DFT results

At the r²SCAN level, B2 AlDy (remark: 4f moments left out) shows a net spin moment of 0.00 μ_B/atom.